Simulation summary

ordered Ta$_{0.5}$Nb$_{0.5}$O$_2$ (space group P2$_1$/c, monoclinic), +1.2% (100) biaxial strain
functional: PBEsol
density of states within about 0.4 eV of the Fermi level: 0.426 states/eV per atom
energy relative to the unstrained cell: 3.713 meV/atom
mean in-plane stress, positive in tension: 4.821 GPa

WMoGe2Si2 (space group Cm), -3% biaxial strain in the (010) plane
functional: BLYP
density of states within about 0.4 eV of the Fermi level: 0.179 states/eV per atom